DFT results

Q: What does ensemble Monte Carlo (on r²SCAN's valleys corrected by HSE06, with an input set by hand) give for Li2HfN2 (P-3m1) (bands: hse06, direction: fastest, kelvin: 300, field: 100, length: 50, alpha: 0.91) (remark: with an input chosen by hand)?
A: The maximum electron drift velocity is 1.25 10⁷ cm/s, the field strength at which the electron drift velocity rises to 90% of its maximum is 770 kV/cm, the (v_peak − vd(2E_peak))/v_peak for electrons is 11 %, the electron drift velocity under an applied field of 100 kV/cm is 0.45 10⁷ cm/s, the electron ⟨E⟩ at 100 kV/cm is 0.046 eV and the electron v_avg from x = 0 to 50 nm under an applied field of 100 kV/cm is 0.44 10⁷ cm/s.

Q: What does r²SCAN give for the (0 0 1) facet of BaV2O6 (C222) (remark: may be polar)?
A: The specific surface energy is 1.68 J m-2.

Q: What does r²SCANh give for CdAl4P4Se (Cm)?
A: The low-frequency dielectric constant is 9.5.

Q: What does r²SCAN give for Cd6FeO8 (I4/mmm)?
A: The density is 7.14 g/cc, the energy relative to competing phases is 32 meV atom⁻¹ and the cohesive energy is 3.51 eV/atom.